Simulation summary

LDA run on ZnCdAl (P4mm), -3% uniaxial strain along [110] finished: volume = 16.9 Å³/atom
rev-vdW-DF2 run on Sr2BiTaO6 (Pmm2) (remark: doubtful) finished: mean electron mass = 3.01 m_e
LDA run on Cl8HgK4Zn (Pm) (remark: doubtful: it includes the strain energy of another functional's geometry) finished: energy of formation = -1.67 eV/atom
SevenNet-0+D3(BJ) (machine-learned potential) run on LiAuTa2O6 (R3) finished: bulk modulus = 116 GPa
PBEsol run on lacunar spinel AlMo4S8 (F-43m) finished: energy of formation = -0.93 eV/atom
r²SCAN run on Al9NbZr2 (C2/m), with the lattice vectors of Ti2NbAl9 finished: density of states within about 0.4 eV of the Fermi level = 0.276 states/eV per atom
PET-OMAD-S (machine-learned potential) run on In3GaSb2P2 (Cmm2), at 2 GPa finished: lowest optical phonon at the zone centre (negative if imaginary) = 28.73 cm⁻¹
PBEsol run on Pd5Cu2 (C2/m), +5.4% shear strain between [100] and [010] finished: density of states within about 0.2 eV of the Fermi level = 1.262 states/eV per atom
r²SCAN run on CaZrO3 (calcium zirconium oxide) (Cm), (010) in-plane biaxial strain of -0.8% finished: mean electron mass = 1.26 m_e
B3LYP run on NbO5V (Cm), P = 16 GPa finished: calculated smallest direct gap = 3.724 eV
SevenNet-0 (machine-learned potential) run on Ba2O6ScTa (P4/mmm) finished: volume = 14.4 Å³/atom
PBE run on NiPtSi2 (Pmn21), (001) in-plane biaxial strain of -0.8% finished: density of states within about 0.2 eV of the Fermi level = 0.278 states/eV per atom